- ordered Hf$_{0.2}$Zr$_{0.8}$O$_2$ [#87]: DFT (r2SCAN) (remark: doubtful: it includes the strain energy of another functional's geometry) enthalpy of formation -3.77 eV/atom
- Co$_3$IrRu [#8]: DFT (PBEsol) enthalpy of formation 0.09 eV/atom
- Sn2PbGe3Si4 [Pm]: DFT (PBEsol) (remark: doubtful: it includes the strain energy of another functional's geometry) enthalpy of formation 0.18 eV/atom
- ordered InSb$_{0.75}$As$_{0.25}$ [#215]: DFT-LDA enthalpy of formation -0.12 eV/atom
- Al$_2$PCl [#31], two-dimensional structure, 1-layer slab: RPBE+D3 enthalpy of formation -0.60 eV/atom
- FeMnP$_2$Te$_6$ [#146], two-dimensional structure, 1-layer slab: r2SCAN+rVV10 (remark: doubtful: it includes the strain energy of another functional's geometry) enthalpy of formation 0.08 eV/atom
- IrCuGe2 [Pnnm]: rSCAN (remark: doubtful: it includes the strain energy of another functional's geometry) enthalpy of formation -0.14 eV/atom
- melonite (nickel ditelluride): DFT (PBEsol) enthalpy of formation -0.27 eV/atom; vs experiment: formation enthalpy -21 kcal/mol (298 K)
- Sr2N [R-3m]: MACE-MPA-0 (machine-learned potential) enthalpy of formation -0.59 eV/atom
- TiHfZr$_2$O$_8$ [#71]: DFT (r2SCAN) (remark: doubtful: it includes the strain energy of another functional's geometry) enthalpy of formation -3.65 eV/atom
- Ta$_2$AgLiO$_6$ [#155]: MACE-MPA-0 (machine-learned potential) enthalpy of formation -2.49 eV/atom
- VNb$_3$Ta$_2$N$_6$ [#143]: DFT (PBEsol) enthalpy of formation -1.31 eV/atom